Calculated properties

When the Si0.0625Ge0.9375/Ge0.875Sn0.125 interface, strained to Ge (001) is calculated with HSE06 + SOC, the conduction band step from Si0.0625Ge0.9375 to Ge0.875Sn0.125 is -0.0833 eV, the valence band step from Ge0.875Sn0.125 to Si0.0625Ge0.9375 is -0.294 eV and the calculated E_g(Si0.0625Ge0.9375) is 0.760 eV.
We ran HSE06 + SOC on the GaN/In0.0625Ga0.9375N interface, strained to In0.0625Ga0.9375N (10−10) and found that its conduction band step from GaN to In0.0625Ga0.9375N is -0.150 eV, its calculated E_g(GaN) is 3.10 eV and its calculated E_g(In0.0625Ga0.9375N) is 2.94 eV.
In the lab, the interface of GaAs with AlAs shows a conduction band offset of 0.29 eV (AlAs's edge is the higher, 300 K) and a valence band offset of 0.56 eV (GaAs's edge is the higher). When the AlAs/GaAs interface, strained to AlP0.75Sb0.25 (001) is calculated with HSE06 + SOC, the conduction band step from AlAs to GaAs is -0.0475 eV, the valence band step from GaAs to AlAs is -0.591 eV, the calculated E_g(AlAs) is 1.95 eV and the calculated E_g(GaAs) is 1.32 eV.
We ran HSE06 + SOC on In0.125Al0.875N/GaN on GaN(0001) and found that its conduction band step from In0.125Al0.875N to GaN is -0.651 eV, its calculated E_g(In0.125Al0.875N) is 4.34 eV and its calculated E_g(GaN) is 3.22 eV.
When the InAs0.3125P0.6875/InP interface, strained to InP (001) is calculated with HSE06 + SOC, the conduction band step from InAs0.3125P0.6875 to InP is 0.148 eV, the valence band step from InP to InAs0.3125P0.6875 is 0.216 eV, the calculated E_g(InAs0.3125P0.6875) is 1.02 eV and the calculated E_g(InP) is 1.38 eV.
When the In0.5Al0.5As0.3125P0.6875/In0.1875Al0.0625Ga0.75P interface, strained to GaAs (110) is calculated with HSE06 + SOC, the conduction band step from In0.5Al0.5As0.3125P0.6875 to In0.1875Al0.0625Ga0.75P is 0.140 eV, the valence band step from In0.1875Al0.0625Ga0.75P to In0.5Al0.5As0.3125P0.6875 is -0.0454 eV, the calculated E_g(In0.5Al0.5As0.3125P0.6875) is 1.88 eV and the calculated E_g(In0.1875Al0.0625Ga0.75P) is 1.97 eV.
We ran HSE06 + SOC on the MgS0.5625Se0.4375/Cd0.5Mg0.5Se interface, strained to InP (001) and found that its conduction band step from MgS0.5625Se0.4375 to Cd0.5Mg0.5Se is -0.794 eV, its valence band step from Cd0.5Mg0.5Se to MgS0.5625Se0.4375 is -0.692 eV, its calculated E_g(MgS0.5625Se0.4375) is 3.81 eV and its calculated E_g(Cd0.5Mg0.5Se) is 2.33 eV.
We ran HSE06 + SOC on the MgS0.0625Se0.5625Te0.375/Cd0.9375Mg0.0625S0.1875Se0.8125 interface, strained to GaSb (001) and found that its conduction band step from MgS0.0625Se0.5625Te0.375 to Cd0.9375Mg0.0625S0.1875Se0.8125 is -1.29 eV, its valence band step from Cd0.9375Mg0.0625S0.1875Se0.8125 to MgS0.0625Se0.5625Te0.375 is 0.0180 eV, its calculated E_g(MgS0.0625Se0.5625Te0.375) is 2.83 eV and its calculated E_g(Cd0.9375Mg0.0625S0.1875Se0.8125) is 1.56 eV.
We ran HSE06 + SOC on the ZnTe/AlAs0.3125Sb0.6875 interface, strained to InAs (110) (remark: this method failed a lab check: barrier for electrons) and found that its conduction band step from ZnTe to AlAs0.3125Sb0.6875 is -0.197 eV.
When In0.875Al0.125As/GaSb on GaSb(110) is calculated with HSE06 + SOC, the conduction band step from In0.875Al0.125As to GaSb is 0.825 eV, the valence band step from GaSb to In0.875Al0.125As is -0.636 eV, the calculated E_g(In0.875Al0.125As) is 0.404 eV and the calculated E_g(GaSb) is 0.593 eV.
When In0.375Ga0.625Sb/In0.0625Ga0.9375Sb on Al0.75Ga0.25Sb(001) is calculated with HSE06 + SOC, the conduction band step from In0.375Ga0.625Sb to In0.0625Ga0.9375Sb is 0.0499 eV, the valence band step from In0.0625Ga0.9375Sb to In0.375Ga0.625Sb is 0.0853 eV, the calculated E_g(In0.375Ga0.625Sb) is 0.312 eV and the calculated E_g(In0.0625Ga0.9375Sb) is 0.447 eV.
When the Si0.25Ge0.65625Sn0.09375/Ge interface, strained to Ge (001) is calculated with HSE06 + SOC, the conduction band step from Si0.25Ge0.65625Sn0.09375 to Ge is -0.0473 eV, the valence band step from Ge to Si0.25Ge0.65625Sn0.09375 is -0.0277 eV, the calculated E_g(Si0.25Ge0.65625Sn0.09375) is 0.791 eV and the calculated E_g(Ge) is 0.716 eV.